DFT results

[r2SCAN+rVV10] Ta(NtBu)(NEt2)3 adsorbed on Ge(100)-(2×1), with one H on each dimer atom, molecular adsorbate, areal density 0.39 nm⁻²: minimum non-bonding separation of adsorbate Ta from surface H = 3.58 angstrom, largest Δr(Ta–N) upon adsorption = -0.033 angstrom, largest Δr(C–H) upon adsorption = -0.010 angstrom